At the DD-r²SCANH level, Tl<sub>2</sub>BaS<sub>2</sub> (space group R-3m, no. 166) shows a computed bandgap of 2.62 eV.
At the WC level, a PbZrO<sub>4</sub>(110) slab (space group I4<sub>1</sub>/a, no. 88) (7.4 Å film) shows a computed bandgap of 1.08 eV.
According to TM, the (110) surface of SrHN (space group Cmcm) (12.0 Å film) has a computed bandgap of 1.10 eV.
According to HISS, a two-dimensional (2D) nanosheet of ZrHfSe<sub>3</sub>Te (space group C2/m, no. 12) (1 layer) has a computed bandgap of 0.92 eV.
At the HISS level, a PtSrO<sub>3</sub>(10-11) slab (space group R-3, no. 148) (9.2 Å film) shows a computed bandgap of 1.91 eV.
At the HSE06 hybrid DFT level, the (110) surface of Y5CuGa4 (space group P4/mmm) (7.4 Å film) shows a computed bandgap of 0.00 eV.
According to r²SCAN+D3(BJ), a two-dimensional (2D) nanosheet of Hf<sub>4</sub>S<sub>7</sub>Se (space group Cm, no. 8) (1 layer) has a computed bandgap of 1.42 eV.
According to HSE12s, a Rh<sub>2</sub>MoTi<sub>3</sub>(110) slab (space group P4/mmm, no. 123) (4.4 Å film) has a computed bandgap of 0.00 eV.